At the DFT-r2SCAN level, O at the S position (site 2 of 4) in Cd8S4SeTe3 [Pm] (1 in 8) shows a lattice constant a of 10.27 Å, a lattice constant b of 4.328 Å, a lattice constant c of 10.29 Å, a mean distance from the doped site to its 4 nearest neighbours of 2.278 Å and a change in volume per atom of -2.619 %.
According to DFT-PBEsol, Cr2InCl6(10-11) [P-31m] (12.7 Å film) has a density of states within about 0.2 eV of the Fermi level of 0.439 states/eV per atom, a spin polarisation near the Fermi level of 100 % and a largest spin moment on one atom of 3.355 μB.
According to DFT-PBEsol, Cu at the Co position (site 3 of 4) in Ta3NbCo8 [P3m1] (1 in 24) has a lattice constant a of 4.712 Å, a lattice constant c of 7.649 Å, a mean distance from the doped site to its 6 nearest neighbours of 2.375 Å and a change in volume per atom of 0.367 %.
According to DFT-PBEsol, P substituting for S (site 2 of 3) in Cd3Zn4S3Te4 [R3m] (1 in 9) (remark: doubtful: it relaxed to a cell whose proportions differ from the given one's by over 8%) has a substitution energy of 1.59 eV.
According to DFT-HSE06, MnAu2Sn6(001) [Immm] (21.4 Å film) (remark: doubtful: it includes the strain energy of another functional's geometry) has a surface energy of 0.52 J/m2.
According to DFT-PBEsol, a neutral Ir vacancy (next to 3 Cu and 9 Ir) in Ir3Cu [C2/m] (36-atom cell, Ir-rich) has a formation energy of 2.23 eV.
At the DFT-r2SCAN level, La2Au4GaGe3 [P-4m2] shows a density of states within about 0.4 eV of the Fermi level of 0.346 states/eV per atom.
At the HISS level, the (100) surface of AgZnVO4 [I-4] (7.6 Å film) (remark: doubtful: it includes the strain energy of another functional's geometry) shows a surface energy of 0.47 J/m2.
According to DFT-r2SCAN, Ta4NbMo2C7 [Cm] has a lattice constant a of 10.42 Å, a lattice constant b of 3.138 Å and a lattice constant c of 9.419 Å.
According to DFT-HSE06, Ba2TaS2Se2(100) [I4/mmm] (7.2 Å film) (remark: doubtful: it includes the strain energy of another functional's geometry) has a surface energy of 0.54 J/m2.
At the PET-MAD-S 1.6 (machine-learned potential) level, the (10-11) surface of Sr4S3 [R-3m] (10.9 Å film) shows a surface energy of 0.90 J/m2.
According to AM05, VRhSb [F-43m] has a density of states within about 0.4 eV of the Fermi level of 0.983 states/eV per atom, a spin polarisation near the Fermi level of 87.35 % and a largest spin moment on one atom of 1.103 μB.
At the DFT-HSE06 level, Ti3TaIn2(110) [P4/mmm] (4.6 Å film) (remark: doubtful: it includes the strain energy of another functional's geometry) shows a surface energy of 1.79 J/m2.
At the DFT-PBEsol level, a neutral U vacancy in UNiO4 [Imma] (24-atom cell) (remark: doubtful: the moment doesn't fit the electron count, so bands are partly filled on this k-mesh) shows a net spin moment of the cell of 4.444 μB and a largest spin moment on one atom of 0.819 μB.
According to optB88-vdW, Cd2ZnSeTe2 [I-4m2] (remark: without LO-TO splitting) has a highest zone-center phonon frequency of 186 cm-1.
When ZnSe (F-43m) is measured, the surface energy is 0.6 J/m² ((110) face, fracture energy, fracture experiments). At the DFT-r2SCAN level, ZnSe(11-20) [R3m] (8.0 Å film) shows a surface energy of 0.38 J/m2.